DFT results

crystal; system; method; remark; C_Q(⁶⁷Zn) [MHz]; electric field gradient asymmetry parameter
amorphous In-Ga-Zn-O (In:Ga:Zn = 1:1:2); "Zn atom (bonded to 4 O; 2.34 Å from the defect) at interstitial H (charge -1; as a hydroxyl; nearest metals Zn at 2.3 Å, In at 2.5 Å, In at 2.8 Å, Zn at 2.8 Å and Ga at 3.1 Å)"; r²SCAN; "such values missed their lab check; a learned potential made the glass; it may ionize in a larger cell; metals trap two of the electrons, and in HSE06 such forms are almost never as stable as charge +1; includes a lasting rearrangement of the glass"; -7.6; 0.50